First-principles data

crystal, case, method, "singlet TS entropy relative to isolated reactants (T = 298 K, p = 1 bar) [J/(mol K)]", ZPE contribution to ΔH‡ relative to the separated reactants on the singlet surface [kJ mol⁻¹]
gas-phase reaction Ru(acac)2(CO) + C6H5OH → RuH(OC6H5)(acac)2(CO), "second reactant: a molecular model of a phenolic hydroxyl; surface modeled: an oxidised carbon mask, or a resist; acac: acetylacetonate", ωB97X-D3(BJ), -199.2, -5.4